DFT results

Ba2BiPtO6 (space group Fm-3m), wavelength: 633, thickness: 200; PBEsol; minimum ħω_p over polarizations: 2.61 eV; energy width ΔE of the transparent range above the lowest plasmon resonance: 0.68 eV; optical reflectance for 633 nm light: 36 %; −ε′/ε″ (633 nm): 0.00; lightness index L*: 66; a* (+ red, − green): 1